F<sub>2</sub>MoO<sub>4</sub>Sn in #11 by r2SCAN+rVV10 → density 5.30 g/cc, E<sub>hull</sub> (compound itself excluded from the hull) 45 meV atom⁻¹, cohesive energy (E<sub>coh</sub>) 5.02 eV atom⁻¹
MgSi<sub>2</sub>Te<sub>6</sub>Y in #146 by r2SCAN+rVV10 → total magnetic moment per atom 0.00 μ_B/atom